Computed values

* ordered Ta0.5Nb0.5N (Pm), +2% uniaxial strain along [100]: PET-OMat-S (machine-learned potential) atomic volume 12 Å³/atom
* In3P2As (P3m1): PBEsol atomic volume 26 Å³/atom
* HfPtSe4 (P2/m), +0.8% biaxial strain in the (100) plane: PBE+D3(BJ) E_strain 0.926 meV atom⁻¹, average in-plane stress (tensile positive) 0.914 GPa
* CoPdBr4, two-dimensional structure, on the lattice of CoNiBr4: optB86b-vdW density of states within about 0.2 eV of the Fermi energy 1.352 states/eV per atom, spin polarization P close to the Fermi level -39.94 %, largest local spin magnetic moment μ_spin 2.265 μB